{"formula": "AlB2Fe2 (100)", "sg": "P4/mbm, no. 127", "case": "slab thickness = 8.3 Å", "xc": "GGA-PBEsol", "density of states within about 0.2 eV of the Fermi level [states/eV per atom]": 0.644, "spin polarisation near the Fermi level [%]": -10.72, "largest spin moment on one atom [μB]": 1.003}
{"formula": "Fr2NbBr6", "sg": "Fm-3m", "case": "(110) surface, 7.6 Å film", "xc": "GGA-PBEsol", "calculated band gap [eV]": 0.00}
{"formula": "CoZr3", "sg": "Cmcm, no. 63", "xc": "DFT-LDA", "remark": "doubtful: it includes the strain energy of another functional's geometry", "energy of formation [eV per atom]": -0.24}
{"formula": "Co7Ni5", "sg": "Pmm2, no. 25", "case": "V_Ni^0 (next to 5 Co and 7 Ni), 36-atom supercell", "xc": "GGA-PBEsol", "mean outward shift of the defect site's first shell of neighbours [Å]": -0.023, "largest shift of a host atom [Å]": 0.034}
{"formula": "Ca2RuZn6", "sg": "P-3m1", "case": "(0001) surface, 5.8 Å film", "xc": "HSE", "density of states within about 0.2 eV of the Fermi level [states/eV per atom]": 0.483}
{"formula": "HgTe6Zn5", "sg": "P3m1, no. 156", "xc": "r²SCAN+rVV10", "calculated widest gap near the Fermi level [eV]": 0.883, "calculated gap between filled and empty levels [eV]": 0.883}
{"formula": "Zr6C3N2", "sg": "C2/m", "xc": "GGA-PBEsol", "density of states within about 0.4 eV of the Fermi level [states/eV per atom]": 0.309, "shear modulus (Hill average) [GPa]": 147.0, "Young's modulus (Hill average) [GPa]": 357.2, "Poisson's ratio (Hill average)": 0.215, "longitudinal speed of sound in a polycrystal [km/s]": 7.702, "transverse speed of sound in a polycrystal [km/s]": 4.642}
{"formula": "Mo4V (0001)", "sg": "R-3m, no. 166", "case": "slab thickness = 8.9 Å", "xc": "HSE", "calculated band gap [eV]": 0.00}
{"formula": "BaLi2O4Ti", "sg": "I-42m, no. 121", "case": "V_Ti^0, 32-atom supercell, referenced to the pure elements", "xc": "r²SCAN", "remark": "doubtful", "defect formation energy [eV]": 14.86}
{"formula": "Ta2Ti (110)", "sg": "I4/mmm, no. 139", "case": "slab thickness = 11.6 Å", "xc": "HSE", "remark": "doubtful: it includes the strain energy of another functional's geometry", "surface energy [J/m²]": 2.32}
{"formula": "Nb2MoSe4Te2", "sg": "P3m1", "case": "Ta substituting for Nb (site 2 of 2), 12.5% Ta", "xc": "r²SCAN+rVV10", "remark": "doubtful: the cells may differ in a second way, such as a distortion that only some of them made, so their differences needn't come from the stated change", "density of states within about 0.4 eV of the Fermi level [states/eV per atom]": 0.605}
{"formula": "NbS2Se2Sn", "sg": "P-3m1, no. 164", "case": "vanadium incorporated on the Sn sublattice, on 1 of 4 sublattice sites", "xc": "HSEsol", "remark": "doubtful", "net spin moment of the cell [μB]": 2.8}
{"formula": "ReO3-type calcium hexafluorozirconate", "xc": "SevenNet-l3i5 (machine-learned potential)", "volume [Å³ per atom]": 20.0}
{"formula": "Ge2PdRhSr", "sg": "P4/nmm, no. 129", "case": "N_i^0, 30-atom supercell", "xc": "HSEsol", "density of states within about 0.4 eV of the Fermi level [states/eV per atom]": 0.294}
{"formula": "AlMg3Sr4", "sg": "P4/mmm, no. 123", "case": "V_Mg^0 (8-fold site), 32-atom supercell", "xc": "GGA-PBEsol", "density of states within about 0.4 eV of the Fermi level [states/eV per atom]": 0.784}
{"formula": "CScSeY (11-20)", "sg": "R3m, no. 160", "case": "slab thickness = 3.6 Å", "xc": "PET-OMat-S (machine-learned potential)", "surface energy [J/m²]": 0.98}